Simulation summary

At the HSE06 hybrid DFT level, a Vac(Sb)⁰ center in monoclinic Ga2AsSb (P21) (32 atoms per supercell, pure elements as reference) (remark: doubtful: it includes the strain energy of another functional's geometry) shows a defect formation energy of 0.38 eV. At the vdW-DF-cx level, a neutral Ba vacancy in Ba2AuInO4 (P4/mmm) (32-atom cell, from the pure elements) (remark: doubtful: it includes the strain energy of another functional's geometry) shows a defect formation energy of 7.79 eV. At the DFT (PBEsol) level, a neutral La vacancy in LaMn2Al2C (P4/mmm) (24-atom cell, from the pure elements) shows a defect formation energy of 3.28 eV. According to PET-OMat-S (machine-learned potential), a Cr(i)⁰ center in cubic K3CrH6 (Fm-3m) (40 atoms per supercell, pure elements as reference) has a defect formation energy of 3.14 eV. According to SevenNet-0 (machine-learned potential), a neutral H interstitial in LiLuTe2 (P-3m1) (36-atom cell, from the pure elements) has a defect formation energy of 0.25 eV. According to r2SCAN+D3(BJ), a Cu(i)⁰ center in orthorhombic BeZnS2 (Pna21) (32 atoms per supercell, pure elements as reference) has a defect formation energy of 3.85 eV. At the SCAN+rVV10 level, a neutral Mg vacancy (site 3 of 3) in Mg3GaAlN4 (Cc) (36-atom cell, from the pure elements) (remark: doubtful: it includes the strain energy of another functional's geometry) shows a defect formation energy of 4.20 eV. At the r2SCAN meta-GGA level, a Br(Bi)⁰ center in rhombohedral BaCaBiBr (R-3m) (32 atoms per supercell, pure elements as reference) shows a defect formation energy of 0.87 eV. According to DFT (PBEsol), a Li(i)⁰ center in monoclinic barium orthothiosilicate (P21/m) (28 atoms per supercell, pure elements as reference) has a defect formation energy of 0.60 eV. At the HSE06 hybrid DFT level, a Vac(Pb)⁰ center (site 1 of 3) in trigonal Pb5SnSe6 (P-3m1) (36 atoms per supercell, pure elements as reference) (remark: doubtful: it includes the strain energy of another functional's geometry) shows a defect formation energy of 2.06 eV. According to r2SCAN meta-GGA, a neutral W vacancy in W2MoCrN4 (P-6m2) (32-atom cell, from the pure elements) has a defect formation energy of -0.49 eV. According to rVV10, a Vac(Se)⁰ center (site 4 of 4) in trigonal In8Te3Se4S (P3m1) (48 atoms per supercell, pure elements as reference) has a defect formation energy of 2.25 eV. According to optB88-vdW, a Vac(Sr)⁰ center (12-fold site) in tetragonal BaSr2Zn (P4mm) (32 atoms per supercell, pure elements as reference) (remark: doubtful: it includes the strain energy of another functional's geometry) has a defect formation energy of 0.97 eV. At the MS1 level, an Au(Ni)⁰ center in tetragonal Ni2AuGa (P4/mmm) (32 atoms per supercell, pure elements as reference) (remark: doubtful: it includes the strain energy of another functional's geometry) shows a defect formation energy of 0.27 eV. At the DFT (PBEsol) level, a neutral Si-on-Sn antisite (next to 4 Si) in Sn2Ge3Si7 (Pm) (24-atom cell, from the pure elements) shows a defect formation energy of -0.29 eV. At the SCAN+rVV10 level, a Vac(Mo)⁰ center in trigonal HfMoN (P3m1) (27 atoms per supercell, pure elements as reference) (remark: doubtful: it includes the strain energy of another functional's geometry) shows a defect formation energy of 1.95 eV. According to r2SCAN meta-GGA, a Vac(Cu)⁰ center in tetragonal LaCu4P3 (P4/mmm) (32 atoms per supercell, pure elements as reference) has a defect formation energy of 0.83 eV. According to SevenNet-0 (machine-learned potential), a Vac(Fe)⁰ center (3-fold site) in orthorhombic Fe6B2Si (Immm) (36 atoms per supercell, pure elements as reference) has a defect formation energy of 1.79 eV. According to DFT (PBEsol), a Rh(Ru)⁰ center (next to 5 Rh and 7 Ru) in hexagonal Ru4Rh3 (P63/m) (28-atom host supercell, Ru-rich regime) has a defect formation energy of 0.10 eV. At the HSE06 hybrid DFT level, a Vac(Hf)⁰ center (site 2 of 2) in monoclinic Hf2TiGeO8 (P2) (36 atoms per supercell, pure elements as reference) (remark: doubtful: two programs disagree under PBEsol) shows a defect formation energy of 16.44 eV. According to HSE06 hybrid DFT, a Vac(Ta)⁰ center (15-fold site) in hexagonal Ta4Co3 (P6/mmm) (28-atom host supercell, Co-rich regime) (remark: doubtful: it includes the strain energy of another functional's geometry) has a defect formation energy of 4.06 eV. At the r2SCAN+SOC level, a neutral Tc vacancy (6-fold site) in C14 Laves phase ScTc2 (P63/mmc) (36-atom cell, Sc-rich) (remark: doubtful: it includes the strain energy of another functional's geometry) shows a defect formation energy of 2.34 eV. At the DFT-LDA level, a Vac(H)⁰ center (site 2 of 5) in triclinic InNH5OF4 (P-1) (24 atoms per supercell, pure elements as reference) shows a defect formation energy of 4.11 eV. At the r2SCAN meta-GGA level, a Vac(Pd)⁰ center (site 5 of 5) in tetragonal MnPd14Ga (P4/mmm) (32 atoms per supercell, pure elements as reference) shows a defect formation energy of 1.26 eV.